amorphous SiO2 with 4.1 OH per nm², O atom (in O2S; bonded to S, and to Si of the surface; accepting an H bond from O) of reacted SO2 (inserted into a surface Si-O bond), coverage 0.69 per nm²
functional: r²SCAN+rVV10
remark: one small patch, and a learned potential made the glass; the surface is metastable, as it has a lower form; other products may be lower
length of the O–S bond: 1.63 Å
oxygen–silicon bond distance to the surface: 1.68 Å
H-bond distance as acceptor, measured to the H on the donor O: 1.94 Å
height along the surface normal, measured from the adsorbate-free slab's topmost heavy atom: -0.6 Å